First-principles data

[HSE06] C interstitial in an a-HfO₂/a-SiO₂ stack sandwiched between TiN(001) electrodes, with an excess of 1.7 O atoms per nm², in the electrode's outer plane at interface 1 (with the amorphous HfO2), 8.6×10¹³ per cm² (remark: one site in one model; includes a wider rearrangement of the stack; only its sign was checked against measurements): shift of the electron barrier (positive if the effective work function rises) = -0.02 eV